First-principles data

Within r2SCAN, a (011)-oriented surface of NiHg<sub>4</sub>Ag<sub>8</sub>Ge<sub>3</sub>O<sub>16</sub> (#1) is found to have a specific surface energy of 0.36 J/m2.
Within r2SCAN, a (10-1)-oriented surface of Ba<sub>2</sub>SiTe<sub>4</sub> (#11) is found to have a specific surface energy of 0.20 J/m2.
Within r²SCAN+rVV10, a (01-15)-oriented surface of Sb<sub>3</sub>Te<sub>2</sub> (#166) is found to have a specific surface energy of 0.38 J/m2.
Within r2SCAN, a (112)-oriented surface of IrErP (#62) is found to have a specific surface energy of 1.41 J/m2.
Within r2SCAN, a (210)-oriented surface of NiNbP (#62) (treated as non-magnetic) is found to have a specific surface energy of 1.76 J/m2.
A (111)-oriented surface of Bi<sub>2</sub>O<sub>6</sub>S (#14) was studied in r2SCAN (remark: perhaps lowered by a distortion), where its specific surface energy equals 0.29 J/m2.
Within RPBE, the (110) surface of Ni20Ga3B6 (Fm-3m) (no spin) is found to have a specific surface energy of 1.93 J/m2.
The (301) surface of VPt8 (I4/mmm) was studied in r2SCAN, where its specific surface energy equals 1.81 J/m2.
The (10-12) surface of K2SO3 (P-3m1) was studied in r2SCAN, where its specific surface energy equals 0.35 J/m2.
Within r2SCAN, a (111)-oriented surface of AlGdF<sub>6</sub> (#225) is found to have a specific surface energy of 0.83 J/m2.
Within r2SCAN, a (001)-oriented surface of Zn<sub>8</sub>HfSi<sub>7</sub>Sb<sub>16</sub> (#82) (remark: may be polar) is found to have a specific surface energy of 0.68 J/m2.
Within r²SCAN+rVV10, a (0001)-oriented surface of YRbO<sub>2</sub> (#166) is found to have a specific surface energy of 0.77 J/m2.